Simulation summary

According to r2SCAN on r2SCAN+rVV10 geometries, a free-standing (101) film of 6 cation layers cut from tetragonal (P42/nmc) ZrO2 (indexed on a 3.6 × 3.6 × 5.2 Å cell, bare, doped with 2 In for Zr and 1 O vacancy per 45 Å² cell, dopants in the middle layers) (remark: not checked against measurements; the doped film is only metastable; includes a rearrangement of a face) has a dopant solution energy per In atom, bixbyite In2O3 consumed and monoclinic ZrO2 released of 0.664 eV per In and a magnitude of the dopant-induced change in the vacuum potential step across the slab of 0.32 eV.

At the one-shot HSE06 on r2SCAN+rVV10 orbitals and geometries level, a free-standing (0001) film of 7 cation layers cut from wurtzite (P63mc) GaN (2×2 cell, with 3 × (OH⁻ added on the positive face and H⁺ added on the negative face), doped with 1 In for Ga per 35 Å² cell, dopants in the middle layers) (remark: not checked against measurements) shows a solution energy (taking up wurtzite InN and giving off wurtzite GaN) of 0.522 eV per In.

At the LDA on r2SCAN+rVV10 geometries level, a free-standing (10-10) film of 6 cation layers cut from wurtzite (P63mc) AlN (3×2 cell, bare, doped with 1 In for Al per 92 Å² cell, dopants in the middle layers) (remark: not checked against measurements) shows a solution energy (taking up wurtzite InN and giving off wurtzite AlN) of 0.473 eV per In and a magnitude of the dopant-induced change in the vacuum potential step across the slab of 0.04 eV.

According to one-shot HSE06 on r2SCAN+rVV10 orbitals and geometries, a freestanding (101)-oriented tetragonal Hf0.5Zr0.5O2 (P42/nmc) thin film with a thickness of 6 cation layers (indexed on a 3.6 × 3.6 × 5.2 Å cell, Hf and Zr in alternate planes, bare, doped with 2 In for Hf and 1 O vacancy per 45 Å² cell, dopants in the middle layers) (remark: not checked against measurements; the doped film is only metastable; includes a rearrangement of a face) has a dopant solution energy per In atom, bixbyite In2O3 consumed and monoclinic HfO2 released of 0.517 eV per In.